Calculated properties

crystal	case	theory	remark	result
hydroxylated rutile SnO2(110), with 4.7 terminal OH and 4.7 bridging OH per nm²	reaction Mo(CO)6 → Mo(CO)5* + CO, 1.29 nm² cell, gas at 10 Pa	transition-state theory on HSE06-D3(BJ)//r2SCAN+rVV10	r2SCAN+rVV10 missed its lab check on sticking probabilities; sensitive to the slab's thickness	E<sub>a</sub>(from adsorbed state, 250 °C) in the Arrhenius rate law 1.29 eV; log10 of the first-order rate constant for reaction of the adsorbed species, in s⁻¹, at 250 °C 0.7; log10 k<sub>r</sub> (reverse reaction, k<sub>r</sub> in s⁻¹) at 250 °C 8.3; base-10 logarithm of the reactive sticking coefficient, 250 °C -12.1
bare W(110)	MoCl5 adsorbed on a full inhibitor layer of benzenethiol (bound by PhSH → C6H5S* + ½ H2; 2.0 per nm²), 1.48 nm² cell	r2SCAN+rVV10	not checked against measurements; the inhibitors move aside, over an unknown barrier	adsorption energy of the intact molecule, negative when bound -4.11 eV
pristine Mo(110)	reaction Mo(CO)6 → Mo(CO)5* + CO* at a full inhibitor layer of diethyl sulfide (bound by Et2S → C2H5S* + C2H5*; 2.6 per nm²), 1.54 nm² cell	rev-vdW-DF2//r2SCAN+rVV10	not checked against measurements; other bonds change too; the inhibitors move aside, over an unknown barrier; the top may be a constrained point on the way into the layer	ΔE‡ relative to the separated reactants 1.10 eV; ΔE<sub>TS</sub>, inhibited minus uninhibited surface, each at its best site 5.72 eV
(101) surface of α-cristobalite SiO<sub>2</sub> at a coverage of 4.9 NH<sub>2</sub> nm⁻²	reaction Mo(CO)6 → MoC6O6(NH2)* (in which the surface's Si-N bond parts, with what it took from the surface in brackets), 1.63 nm² cell	r2SCAN+rVV10	the slab has a lower form; the surface is metastable, as it has a lower form	Bader net atomic charge of the reacting Si at the saddle point 3.32 e; Bader net atomic charge of the reacting N at the saddle point -1.31 e; Bader net atomic charge of the reacting C at the saddle point 0.88 e; Bader net atomic charge of the reacting O at the saddle point -1.32 e
pristine Cu(111)	reaction Ru(EtCp)(NC4H4) → C11H12NRu* + H* (by C-H scission; Ru(EtCp)(NC4H4) = (ethylcyclopentadienyl)(pyrrolyl)ruthenium) at a full inhibitor layer of aniline (bound by aniline → C6H6N* + ½ H2; 5.4 per nm²), less one molecule per cell,, 1.48 nm² cell, gas at 10 Pa	transition-state theory on r2SCAN+rVV10	not checked against measurements; assumes that the H is carried off; the top may be a constrained point on the way into the layer; with estimated vibrations	log10 of the site-normalized net reaction rate in s⁻¹ at 150 °C, with competing channels neglected -18.8; log10 of the site-normalized net reaction rate in s⁻¹ at 250 °C, with competing channels neglected -15.3; log10 of the site-normalized net reaction rate in s⁻¹ at 350 °C, with competing channels neglected -12.9
bare (100) face of TiN	reaction Mo(cht)(CO)3 → Mo(cht)(CO)2* + CO* (Mo(cht)(CO)3 = tricarbonyl(cycloheptatriene)molybdenum) at a full inhibitor layer of acetylacetone (enol) (bound by Hacac → C5H7O2* + ½ H2; 3.4 per nm²), 1.78 nm² cell, gas at 10 Pa	transition-state theory on optB88-vdW//r2SCAN+rVV10	not checked against measurements; from a constrained structure, not a true saddle; its electronic state is in doubt; with estimated vibrations	E<sub>a</sub>(from adsorbed state, 250 °C) in the Arrhenius rate law 4.33 eV; log10 of the first-order rate constant for reaction of the adsorbed species, in s⁻¹, at 250 °C -30.9
AlN(0001), with NH2 on three in four of the top Al atoms and NH3 on the rest, carrying the product of Ru(chd)(CO)3 → Ru(chd)(CO)2* + CO	reaction Ru(chd)(CO)2* + H2 → Ru(chd)(CO)2(H2) (which leaves the surface), 1.00 nm² cell, gas at 10 Pa	transition-state theory on optB88-vdW//r2SCAN+rVV10	not checked against measurements; a barrierless path may exist; the polar slab has an unscreened field; the surface rearranged as it relaxed	E<sub>a</sub>(from adsorbed state, 250 °C) in the Arrhenius rate law 0.45 eV; log10 of the first-order rate constant for reaction of the adsorbed species, in s⁻¹, at 250 °C 11.1; log10 k<sub>r</sub> (reverse reaction, k<sub>r</sub> in s⁻¹) at 250 °C 12.0; base-10 logarithm of the reactive sticking coefficient, 250 °C -1.9
a-Si<sub>3</sub>N<sub>4</sub> surface bearing 4.3 NH<sub>2</sub> groups and 4.3 NH groups per nm²	reaction [C6H12BO2]* + Ru(tmm)(CO)3 → [C6H12BO2]Ru(tmm)(CO)2* + CO (Ru(tmm)(CO)3 = tricarbonyl(trimethylenemethane)ruthenium) at a full inhibitor layer of pinacolborane (bound by HBpin + H* → BC6H12O2* + H2; 1.7 per nm²), 1.16 nm² cell, gas at 10 Pa	transition-state theory on ωB97M-V//r2SCAN+rVV10	not checked against measurements; its edge-sharing tetrahedra may be unusually reactive; one patch of a glass that a learned potential made; the slab has a lower form; with estimated vibrations	E<sub>a</sub>(from adsorbed state, 250 °C) in the Arrhenius rate law 1.85 eV; log10 of the first-order rate constant for reaction of the adsorbed species, in s⁻¹, at 250 °C -4.3; log10 k<sub>r</sub> (reverse reaction, k<sub>r</sub> in s⁻¹) at 250 °C 8.6; base-10 logarithm of the reactive sticking coefficient, 250 °C -16.8
pristine Ru(0001)	reaction [C4H11O3Si]* + HfCl4 → Cl* + [C4H11O3Si]HfCl3* at a full inhibitor layer of butyltrihydroxysilane (bound by Si(nBu)(OH)3 → SiC4H11O3* + ½ H2; 5.1 per nm²), less one molecule per cell,, 1.57 nm² cell	r2SCAN+rVV10	not checked against measurements; a higher saddle may lie on the way; the reference layer relaxed to a lower form; the top may be a constrained point on the way into the layer	ΔE‡ relative to the separated reactants 0.12 eV
amorphous HfO2 with 6.7 OH per nm²	reaction O-H* + GaMe3 → O-GaMe2* + CH4 (GaMe3 = trimethylgallium) at a full inhibitor layer of butanethiol (bound by BuSH + OH* → C4H9S* + H2O; 3.3 per nm²), less one molecule per cell,, 1.19 nm² cell, gas at 10 Pa	transition-state theory on optB88-vdW//r2SCAN+rVV10	not checked against measurements; one patch of a glass that a learned potential made; with estimated vibrations	log10 of the site-normalized net reaction rate in s⁻¹ at 150 °C, with competing channels neglected -0.3; log10 of the site-normalized net reaction rate in s⁻¹ at 250 °C, with competing channels neglected -0.6; log10 of the site-normalized net reaction rate in s⁻¹ at 350 °C, with competing channels neglected -0.8
distorted bare cubic TaN(100) surface	aniline adsorbed, 1.54 nm² cell	transition-state theory on r2SCAN+rVV10	not checked against measurements; a structure isn't fully relaxed; the ideal slab's distortion is peculiar to this cell	Arrhenius desorption activation energy of the intact molecule at 250 °C 2.35 eV; log10 of the attempt frequency for molecular desorption in s⁻¹ at 250 °C 19.1; log10 of the rate coefficient for molecular desorption in s⁻¹ at 150 °C -9.0; log10 of the rate coefficient for molecular desorption in s⁻¹ at 250 °C -3.6; log10 of the rate coefficient for molecular desorption in s⁻¹ at 350 °C 0.0; log10 of the rate coefficient for molecular desorption in s⁻¹ at 450 °C 2.6
bare Co(0001)	reaction [C4H10O3P]* + HfCl4 → Cl* + [C4H10O3P]HfCl3* at a full inhibitor layer of butylphosphonic acid (bound by BuPO3H2 → PC4H10O3* + ½ H2; 5.4 per nm²), less one molecule per cell,, 1.47 nm² cell, gas at 10 Pa	transition-state theory on optB88-vdW//r2SCAN+rVV10	not checked against measurements; from a constrained structure, not a true saddle; the top may be a constrained point on the way into the layer; with estimated vibrations	E<sub>a</sub>(from adsorbed state, 250 °C) in the Arrhenius rate law 0.83 eV; log10 of the first-order rate constant for reaction of the adsorbed species, in s⁻¹, at 250 °C 4.1; log10 k<sub>r</sub> (reverse reaction, k<sub>r</sub> in s⁻¹) at 250 °C 0.0; log10 of forward reaction events per site per second at 250 °C, disregarding the reverse reaction -2.3
amorphous Ta2O5 with 4.7 OH per nm², carrying the product of O-H* + Ru(acac)2(CO)2 → O-Ru(acac)(CO)2* + Hacac	H2 adsorbed, 1.27 nm² cell	r2SCAN+rVV10	one patch of a glass that a learned potential made; the precursor's own reaction is doubtful; the reference surface relaxed to a lower form; the slab has a lower form	nearest-neighbour distance from the molecule's H to surface Ta 3.40 Å; Q<sub>Bader</sub>(adsorbate) 0.00 e
amorphous Si<sub>2</sub>N<sub>2</sub>O with surface coverages of 1.7 nm⁻² for NH<sub>2</sub>, 3.4 nm⁻² for OH and 3.4 nm⁻² for NH	reaction O-H* + RuCp2 → O-Ru(C5H5)* + CpH (RuCp2 = bis(cyclopentadienyl)ruthenium), 1.18 nm² cell, gas at 10 Pa	transition-state theory on optB88-vdW//r2SCAN+rVV10	not checked against measurements; its edge-sharing tetrahedra may be unusually reactive; one patch of a glass that a learned potential made; the slab has a lower form	E<sub>a</sub>,des of the gaseous product at 250 °C (Arrhenius) 1.51 eV; decadic logarithm of the rate constant for release of the gaseous product from the surface in s⁻¹ at 250 °C 4.4
model Ru native oxide: disordered RuO<sub>2</sub> overlayer on Ru(0001), 3.8 OH per nm²	inhibitor layer of butylphosphonic acid (bound by BuPO3H2 + OH* → PC4H10O3* + H2O), 1.57 nm² cell	rev-vdW-DF2//r2SCAN+rVV10	r2SCAN+rVV10 missed its lab check on layers' densities and losses; its electronic state is in doubt; one patch of a glass that a learned potential made; sensitive to the site	full-layer coverage, until sites run out or further molecules gain over 1.5 eV less than the first 3.8 molecules per nm²
a-Al<sub>2</sub>O<sub>3</sub> with a surface OH coverage of 7.2 per nm²	reaction GeCl4 → GeCl3* + Cl* (with one of the surface's OH pulled off it and onto the Ge, so that the unit has no bond to the surface), 1.11 nm² cell	r2SCAN+rVV10	a product has no bond to the surface, and might desorb; one patch of a glass that a learned potential made; the slab has a lower form	Ge–O bond length of the newly formed bond in the product 1.74 Å; Cl–Al bond length of the newly formed bond in the product 2.15 Å